Simulation summary

Q: What does transition-state theory on rev-vdW-DF2//r²SCAN+rVV10 give for the etch step (*O)SiF3 + CF4(g) → *OCF3 + SiF4(g) (CF4 breaking the last Si-O back bond; once the site has reacted with 1 HF) on amorphous SiO2 with 4.1 F per nm² (at the Si that starts bonded to F at 1.56, F at 1.57, F at 1.57 and O at 1.61 Å, whose 1.61 Å bond breaks, 1.45 nm² cell) (remark: r2SCAN+rVV10 missed its lab check on barriers; one patch of a glass that a learned potential made; one site of one small amorphous model; the surface is metastable, as it has a lower form)?
A: The log₁₀ of the barrier-crossing rate (s⁻¹ per free site) from the gas phase at 25 °C and 1 Torr is -47.7, the log₁₀ of the barrier-crossing rate (s⁻¹ per free site) from the gas phase at 250 °C and 1 Torr is -26.6, the log₁₀ of the barrier-crossing rate (s⁻¹ per free site) from the gas phase at 600 °C and 1 Torr is -15.2 and the common logarithm of the rate coefficient in s⁻¹ for crossing the barrier from the adsorbed state at 25 °C is -38.9.

Task: estimate the transition-state theory on HSE06-D3(BJ)//r²SCAN+rVV10 result for the reaction SiH4(g) → SiH3* + H* (dissociative adsorption; SiH3 goes to the P atom and H to the In atom) at two bonded surface atoms (bare In and bare P) on clean (110) InP (1.47 nm² surface cell) (remark: r2SCAN+rVV10 missed its lab check on barriers).
Answer: log10 of the barrier-crossing rate in s⁻¹ per vacant site from the gas phase at 400 °C and 1 Torr -2.6, log10 of the barrier-crossing rate in s⁻¹ per vacant site from the gas phase at 550 °C and 1 Torr -1.5, log10 of the barrier-crossing rate in s⁻¹ per vacant site from the gas phase at 700 °C and 1 Torr -0.7, common logarithm of the rate coefficient in s⁻¹ for reaction from the adsorbed state at T = 400 °C 3.3, common logarithm of the rate coefficient in s⁻¹ for reaction from the adsorbed state at T = 550 °C 4.9 and common logarithm of the rate coefficient in s⁻¹ for reaction from the adsorbed state at T = 700 °C 6.0

Q: What does transition-state theory on HSE06-D3(BJ)//r²SCAN+rVV10 with a CCSD(T) cluster correction give for the reaction SiH2Cl2(g) → SiH2Cl* + Cl* (dissociative adsorption) at the two atoms of one dimer (bare Si and bare Si) on hydrogen-covered Si(001)-(2×1) surface, apart from the reaction site, with one carbon atom in the nearest equivalent top-layer site that has no bond to the reaction site (surface cell area 2.36 nm²) (remark: r2SCAN+rVV10 missed its lab check on barriers)?
A: The log10 r (r in s⁻¹ per free site), from the gas phase at 1 Torr and 400 °C is 2.2, the log10 r (r in s⁻¹ per free site), from the gas phase at 1 Torr and 600 °C is 2.1, the log10 r (r in s⁻¹ per free site), from the gas phase at 1 Torr and 800 °C is 2.0, the log10 r (r in s⁻¹ per free site), from the gas phase at 1 Torr and 1000 °C is 2.0, the log10 of the rate coefficient in s⁻¹ for crossing the barrier out of the adsorbed state at 400 °C is 9.6 and the log10 of the rate coefficient in s⁻¹ for crossing the barrier out of the adsorbed state at 600 °C is 10.1.

Q: What does transition-state theory on RPBE//r²SCAN+rVV10 give for the reaction SiH3CH3(g) → SiH2CH3* + H* (dissociative adsorption; SiH2CH3 goes to the Ge atom and H to the Si atom) at the two atoms of one dimer (bare Si and bare Ge) on clean Si0.75Ge0.25(001)-(2×1) with a_in-plane = a_Si (ε = −1.0%) (surface cell area 2.36 nm²) (remark: r2SCAN+rVV10 missed its lab check on barriers; one random arrangement of the alloy)?
A: The log10 r (r in s⁻¹ per free site), from the gas phase at 1 Torr and 400 °C is -2.0, the log10 r (r in s⁻¹ per free site), from the gas phase at 1 Torr and 600 °C is -1.0, the log10 r (r in s⁻¹ per free site), from the gas phase at 1 Torr and 800 °C is -0.3 and the log10 r (r in s⁻¹ per free site), from the gas phase at 1 Torr and 1000 °C is 0.2.

Task: estimate the transition-state theory on r²SCAN+rVV10 result for the etch step CCl4(g) → CCl3 (near the surface, with no covalent bond to it) + Cl (on 1 Ti), where the CCl3 is held as a cation (CCl4 breaking its C-Cl bond) on bare anatase TiO2(101) (surface unit cell of 1.16 nm²) (remark: not checked against measurements; the saddle may be that of another motion).
Answer: log10 r (r in s⁻¹ per free site) from the gas phase at 1 Torr, 25 °C -9.6, log10 r (r in s⁻¹ per free site) from the gas phase at 1 Torr, 250 °C -4.5, log10 r (r in s⁻¹ per free site) from the gas phase at 1 Torr, 600 °C -1.6, log10 of the unimolecular rate constant in s⁻¹ at 25 °C, adsorbed state to transition state -7.8, log10 of the unimolecular rate constant in s⁻¹ at 250 °C, adsorbed state to transition state 1.2 and log10 of the unimolecular rate constant in s⁻¹ at 600 °C, adsorbed state to transition state 6.0

Task: estimate the transition-state theory on r²SCAN+rVV10 result for the etch step (*Si)2Si(OH)2 + HF(g) → (*Si)SiF(OH)2 + *SiH (HF breaking the Si-Si back bond; once the site has reacted with 1 H2O) on Si(100)-(2×1) passivated with one H per dimer atom (two per dimer) (surface unit cell of 1.18 nm²) (remark: this method missed its lab check on barriers).
Answer: log10 r (r in s⁻¹ per free site) from the gas phase at 1 Torr, 25 °C -13.5, log10 r (r in s⁻¹ per free site) from the gas phase at 1 Torr, 250 °C -6.7, log10 r (r in s⁻¹ per free site) from the gas phase at 1 Torr, 600 °C -2.9, log10 of the unimolecular rate constant in s⁻¹ at 25 °C, adsorbed state to transition state -10.3, log10 of the unimolecular rate constant in s⁻¹ at 250 °C, adsorbed state to transition state -0.5 and log10 of the unimolecular rate constant in s⁻¹ at 600 °C, adsorbed state to transition state 4.7

Task: estimate the transition-state theory on HSE06-D3(BJ)//r²SCAN+rVV10 with a ωB97M-V cluster correction result for the etch step (*N)2(*NH)Si(OH) + HF(g) → (*N)2SiF(OH)···*NH2 (HF adding across the Si-N back bond (to *NH), with a neighbouring group of the surface as the proton's relay) on β-phase Si3N4 (0001) surface functionalized with OH at 6.0 groups/nm² and NH at 6.0 groups/nm² (1.50 nm² supercell) (remark: r2SCAN+rVV10 missed its lab check on barriers; the surface is metastable, as it has a lower form).
Answer: log₁₀ of the barrier-crossing rate (s⁻¹ per free site) from the gas phase at 25 °C and 1 Torr -9.8, log₁₀ of the barrier-crossing rate (s⁻¹ per free site) from the gas phase at 250 °C and 1 Torr -4.6, log₁₀ of the barrier-crossing rate (s⁻¹ per free site) from the gas phase at 600 °C and 1 Torr -1.9, common logarithm of the rate coefficient in s⁻¹ for crossing the barrier from the adsorbed state at 25 °C -6.3, common logarithm of the rate coefficient in s⁻¹ for crossing the barrier from the adsorbed state at 250 °C 1.7 and common logarithm of the rate coefficient in s⁻¹ for crossing the barrier from the adsorbed state at 600 °C 6.0

Q: What does transition-state theory on r²SCAN+rVV10 give for the reaction GeCl4(g) → GeCl3* + Cl* (dissociative adsorption; GeCl3 goes to the Ge atom and Cl to the Si atom) at the two atoms of one dimer (bare Si and bare Ge) on otherwise H-passivated Si(001)-2×1 surface (surface cell area 2.36 nm²) (remark: this method missed its lab check on barriers)?
A: The log10 r (r in s⁻¹ per free site), from the gas phase at 1 Torr and 400 °C is 3.5, the log10 r (r in s⁻¹ per free site), from the gas phase at 1 Torr and 600 °C is 3.1, the log10 r (r in s⁻¹ per free site), from the gas phase at 1 Torr and 800 °C is 2.9, the log10 r (r in s⁻¹ per free site), from the gas phase at 1 Torr and 1000 °C is 2.8, the log10 of the rate coefficient in s⁻¹ for crossing the barrier out of the adsorbed state at 400 °C is 11.6 and the log10 of the rate coefficient in s⁻¹ for crossing the barrier out of the adsorbed state at 600 °C is 11.8.

Q: What does transition-state theory on r²SCAN+rVV10 give for the ligand transfer F* + AlCl3 → Cl* + AlFCl2, which hands Cl to a top Al atom (originally bonded to 3 O and 3 F) on fluorinated α-Al2O3(0001), with 15.3 F per nm² (1.37 nm² cell) (remark: this method missed its lab check on barriers; a surface atom is also pulled from its site; the products lie above the transition state)?
A: The log10 r (r in s⁻¹ per free site) from the gas phase at 1 Torr, 150 °C is -13.6, the log10 r (r in s⁻¹ per free site) from the gas phase at 1 Torr, 250 °C is -10.7, the log10 r (r in s⁻¹ per free site) from the gas phase at 1 Torr, 350 °C is -8.7, the log10 of the unimolecular rate constant in s⁻¹ at 150 °C, adsorbed state to transition state is -6.5, the log10 of the unimolecular rate constant in s⁻¹ at 250 °C, adsorbed state to transition state is -2.9 and the log10 of the unimolecular rate constant in s⁻¹ at 350 °C, adsorbed state to transition state is -0.5.

Q: What does transition-state theory on rev-vdW-DF2//r²SCAN+rVV10 give for the etch step (*Ge)2(*GeH)GeH + H2O(g) → (*Ge)2GeH(OH) + *GeH2 (H2O breaking the Ge-Ge dimer bond) on Ge(100)(2×1) with two H atoms per dimer (one on each Ge) (1.28 nm² supercell) (remark: r2SCAN+rVV10 missed its lab check on barriers)?
A: The log₁₀ of the barrier-crossing rate (s⁻¹ per free site) from the gas phase at 25 °C and 1 Torr is -14.0, the log₁₀ of the barrier-crossing rate (s⁻¹ per free site) from the gas phase at 250 °C and 1 Torr is -6.6, the log₁₀ of the barrier-crossing rate (s⁻¹ per free site) from the gas phase at 600 °C and 1 Torr is -2.5 and the common logarithm of the rate coefficient in s⁻¹ for crossing the barrier from the adsorbed state at 25 °C is -6.8.

Task: estimate the transition-state theory on RPBE//r²SCAN+rVV10 result for the reaction SiH4(g) + H* → SiH3* + H2(g) (exchange with a surface group; the molecule's H atom bonds to the surface group's H atom, and the rest of the molecule stays on the surface) at a surface P atom on H-covered, 2×2-reconstructed GaP(001) surface (one H per dimer, 1.18 nm² cell) (remark: not checked against measurements).
Answer: log10 r (r in s⁻¹ per free site), from the gas phase at 1 Torr and 400 °C -9.6, log10 r (r in s⁻¹ per free site), from the gas phase at 1 Torr and 550 °C -7.2 and log10 r (r in s⁻¹ per free site), from the gas phase at 1 Torr and 700 °C -5.6

Q: What does transition-state theory on HSE06-D3(BJ)//r²SCAN+rVV10 give for the reaction O-MoCl4* + H2O → O-MoCl3(OH)* + HCl (co-reactant's ligand exchange; following O-H* + MoCl5 → O-MoCl4* + HCl; the grafted Mo is bonded to two O of the surface) on hydroxylated monoclinic HfO2(-111) surface with terminal and bridging OH densities of 2.3 and 2.3 nm⁻², respectively (surface cell area 1.31 nm²) (remark: r2SCAN+rVV10 missed its lab check on barriers; a higher saddle may lie on the way; the barrier may be largely the molecule's release from another site)?
A: The log10 r (r in s⁻¹ per free site), from the gas phase at 1 Torr and 400 °C is -3.8, the log10 of the rate coefficient in s⁻¹ for crossing the barrier out of the adsorbed state at 100 °C is -15.1, the log10 of the rate coefficient in s⁻¹ for crossing the barrier out of the adsorbed state at 200 °C is -9.1, the log10 of the rate coefficient in s⁻¹ for crossing the barrier out of the adsorbed state at 300 °C is -5.2 and the log10 of the rate coefficient in s⁻¹ for crossing the barrier out of the adsorbed state at 400 °C is -2.5.